First-principles data

ThRu$_2$Ge$_2$ (I4/mmm)
functional: r2SCAN, from the optical spectrum
ħω_p (Drude): 4.34 eV

LuPt$_2$Si$_2$ (I4/mmm)
functional: r2SCAN, from the optical spectrum
ħω_p (Drude): 5.18 eV

NiAuGe$_2$ (P-3m1)
functional: r2SCAN, from the optical spectrum
ħω_p (Drude): 6.26 eV

La$_4$ZnTe$_3$ (Cmmm)
functional: r2SCAN, from the optical spectrum
ħω_p (Drude): 2.14 eV